DFT results

## carbon (space group Fd-3m), substitutional aluminum impurity next to a substitutional boron impurity (Al_{C}–B_{C}), charge -1, spin 1/2, about C3v symmetry, nucleus: C with 1 B at 1.54 Å and 3 C at 1.54 Å, 1.54 Å from the atom with the most spin, mean of 3 alike
r²SCAN on HSE06 geometries results
remark: in a test radical the isotropic part was over 25% off the all-electron value
¹³C isotropic hyperfine parameter a_iso: -9.62 MHz
dipolar part of the ¹³C hyperfine interaction, (A∥ − A_iso)/2: 2.81 MHz

## 4H-carborundum (space group P6_3mc), aluminum-for-silicon substitution next to a silicon-on-carbon antisite defect (Al_{Si}–Si_{C}), 4H polytype, charge 0, spin 1/2, on the quasi-cubic site of C and the quasi-cubic site of Si, about C3v symmetry, nucleus: C with 4 Si at 1.87 to 1.89 Å, 5.86 Å from the atom with the most spin, mean of 6 alike
DD-PBE0 on HSE06 geometries results
¹³C isotropic hyperfine parameter a_iso: 2.04 MHz
dipolar part of the ¹³C hyperfine interaction, (A∥ − A_iso)/2: 0.56 MHz
N↑ − N↓ in the atom's Voronoi cell: 0.005 electrons